First-principles data

* monoclinic Sn<sub>3</sub>(PO<sub>4</sub>)<sub>2</sub> (stannous phosphate) (P2<sub>1</sub>/c): DFT (r2SCAN) rigidity modulus 12.0 GPa, Young's modulus E 28.6 GPa, Poisson's coefficient ν 0.19, density ρ 4.03 g/cc, bulk modulus (K) 14.7 GPa, universal anisotropic index 0.46; vs observed: Sn3(PO4)2 (amorphous): density 3.823 g/cm³ (290 K)
* Ti4Ru5Zn (P4/mmm): DFT (r2SCAN) maximum ρλ over the transport axes 13.6 ×10⁻¹⁶ Ω m²
* orthorhombic Tl<sub>2</sub>InCl<sub>3</sub> (thallium indium chloride) (Cmcm): r2SCAN+rVV10 average Tl Bader charge 0.71 e, average In Bader charge 0.75 e, average Cl Bader charge -0.73 e
* orthorhombic CuCsBrCl (Cmcm): r2SCAN+rVV10 electron DOS mass m<sub>de</sub> 0.35 m_0, N<sub>c</sub> at room temperature 5.2e+18 cm^-3, energy distance from the lowest conduction band to the next 1.34 eV, m<sub>h</sub>* 3.5 m_0, m*<sub>DOS</sub>,h 5.2 m_0, VB effective density of states at room temperature 3e+20 cm^-3
* monoclinic Li<sub>2</sub>GeAt<sub>4</sub> (C2/m): r2SCAN+SOC spin-splitting energy ΔE (VB) 0.00 meV, VB spin-splitting coefficient α 0.00 eV Å, CB spin splitting 0.00 meV, spin-splitting coefficient α for conduction electrons 0.00 eV Å
* monoclinic C<sub>12</sub>H<sub>10</sub>CuN<sub>6</sub>S<sub>2</sub> (C2/c): r2SCAN+rVV10 d<sub>NN</sub>(N–H) 1.00 Å, d<sub>NN</sub>(C–H) 1.08 Å, d<sub>NN</sub>(C–N) 1.18 Å, d<sub>NN</sub>(C–S) 1.62 Å, d<sub>NN</sub>(Cu–N) 1.93 Å
* tetragonal FeCdTeO<sub>6</sub> (P4<sub>2</sub>nm): hybrid DFT (HSE06) calculated smallest direct band-gap energy E<sub>g</sub>,dir 0.59 eV
* rhombohedral SrCu<sub>4</sub>As<sub>2</sub> (strontium copper arsenide) (R-3m): DFT (r2SCAN) reflectivity at 450 nm 44 %, reflectivity at 550 nm 49 %, reflectivity at 633 nm 49 %, reflectivity at 650 nm 49 %